crystal	space group	system	method	remark	result	experiment
W2HfTiO8	Cmm2, orthorhombic	-	r2SCAN meta-GGA	-	DOS near EF (about ±0.4 eV) 0.314 states/eV per atom; mixing enthalpy with respect to P-421m WTiO4 and P-421m WHfO4 4.985 meV/atom	-
Hf3TiC2N2	P4mm	-	PET-OMAD-S (machine-learned potential)	without LO-TO splitting	highest Γ-point phonon frequency 634 1/cm	-
monoclinic Nb6C5	-	(110) face, 13.6 Å slab	DFT (PBEsol)	-	DOS near EF (about ±0.2 eV) 0.438 states/eV per atom	-
In3PAsSb	P3m1, trigonal	(11-20) face, 8.9 Å slab	DFT (PBE)	-	ionization energy 4.85 eV	-
W4GaS8	F-43m, cubic	(001) face, 14.7 Å slab	revPBE	-	workfunction 4.59 eV	-
M'-YTaO4	-	neutral Y(Ta), 24 atoms per supercell, pure elements as reference	SevenNet-l3i5 (machine-learned potential)	-	formation energy E_f 4.20 eV	-
monoclinic HfO2	P21/c	F substituting for O (4-fold site), 12.5% F	HSE06@PBE	-	theoretical largest Eg near the Fermi energy 4.543 eV; theoretical E_gap (HOMO-LUMO) 0.880 eV; total magnetization of the cell 1 μB; maximum site-projected spin moment 0.183 μB	undoped HfO2 (monoclinic, P21/c): band gap = 5.8 eV
TiGeO4	P2_1/c, monoclinic	-	rigid-ion Morse (force field)	-	cell volume per atom 9.9 Å^3/atom	-